Task: estimate the r2SCAN+U result for orthorhombic calcium manganese oxide.
Answer: mean Bader basin volume (Ca) 10.8 Å³, mean Bader basin volume (Mn) 6.5 Å³ and mean Bader basin volume (O) 11.4 Å³

Q: What does r²SCAN give for Ba2Pt3Si5 (space group Ibam, #72)?
A: The mean Bader basin volume (Ba) is 22.6 Å³, the mean Bader basin volume (Pt) is 24.1 Å³ and the mean Bader basin volume (Si) is 15.6 Å³.

Task: estimate the r2SCAN+U+rVV10 result for FeBr3 (iron tribromide) (space group R-3, #148).
Answer: mean Bader basin volume (Fe) 10.3 Å³ and mean Bader basin volume (Br) 33.2 Å³

Task: estimate the r²SCAN result for BaScS2F (space group P4/mmm).
Answer: mean Bader basin volume (Ba) 25.9 Å³, mean Bader basin volume (Sc) 9.5 Å³, mean Bader basin volume (S) 29.2 Å³ and mean Bader basin volume (F) 14.5 Å³